NiPrGe (space group I4<sub>1</sub>md)
functional: r²SCAN
density: 7.35 g/cm³
energy above competing phases: -29 meV/atom
states at Fermi level: 0.75 per eV per atom